First-principles data

We ran vdW-DF-cx on NbVIr10 in C2/m and found that its electronic density of states near the Fermi level (within about 0.4 eV) is 0.718 states/eV per atom.
When CuHgScTe3 in Cm, no. 8 is calculated with MACE-MPA-0 (machine-learned potential), the average volume per atom is 33 A^3/atom.
When Ti2MoGe6 in C222 is calculated with r2SCAN, the longest Mo bond length in the first coordination shell is 2.835 angstrom.
We ran r2SCAN on PdPtGe in P63mc (-1.2% biaxial strain in the (0001) plane) and found that its average volume per atom is 16 A^3/atom.